Calculated properties

bixbyite indium(III) oxide, In-site Ag (AgIn), charge +1, spin 1/2, on the In site with 6 O at a mean 2.18 Å, about Ci symmetry, nucleus: In with 6 O at 2.13 to 2.28 Å, 3.37 Å from the atom with the most spin, mean of 2 alike / DD-PBE0 on HSE06 geometries / quadrupolar coupling constant C_Q of ¹¹⁵In: 173 MHz / net spin within the atom's Voronoi cell: -0.003 electrons